DFT results

The reaction OH* + N2H4 → NHNH2* + H2O (surface group's replacement) on (0001) surface of α-Al₂O₃, hydroxylated with 15.3 bridging OH per nm² (1.37 nm² cell) was studied in r2SCAN+rVV10 (remark: the product isn't quite the equation's), where its position of the slab's highest filled level on the vacuum scale following the reaction and release of any volatile product equals -4.85 eV, its slab LUMO energy relative to vacuum after the reaction step (any gaseous product removed) equals -0.58 eV and its change in outward dipole moment per cell from the pre-reaction to the post-reaction surface (any gaseous product removed) equals 0.26 e Å. The reaction GeH2(g) + Cl* → GeH2Cl* (insertion in a surface bond) at a surface Si atom on Cl/Si(111) (1.15 nm² cell) was studied in r2SCAN+rVV10 (remark: its k-points omit Γ, so the gap may be too wide), where its E_HOMO − E_vac of the slab before the reaction step equals -6.01 eV and its E_LUMO of the slab vs. vacuum (before the step) equals -4.82 eV. The etch step (*O)3Si(CH3) + CF3(g) → (*O)3Si(CH2•) + CHF3(g) (CF3• taking H) on (101)-oriented α-cristobalite SiO₂ with 4.9 single surface silanol groups per square nanometer (1.63 nm² cell) was studied in r2SCAN+rVV10, where its E_HOMO − E_vac of the slab before reaction equals -7.98 eV, its energy of the lowest unoccupied state of the initial slab, referenced to vacuum equals -1.35 eV and its difference in outward supercell dipole between the transition state and the starting surface (TS minus surface) equals -0.12 e Å. The etch step (*Ge)(*GeH)Ge(OH)2 + H2O(g) → (*GeH)Ge(OH)3 + *GeH (H2O breaking the Ge-Ge back bond; once the site has reacted with 1 H2O) on slab of Ge(110) whose top-layer atoms are each capped with one H (1.36 nm² cell) was studied in r2SCAN+rVV10 (remark: its k-points omit Γ, so the gap may be too wide), where its E_HOMO − E_vac of the slab before reaction equals -5.01 eV and its energy of the lowest unoccupied state of the initial slab, referenced to vacuum equals -2.98 eV.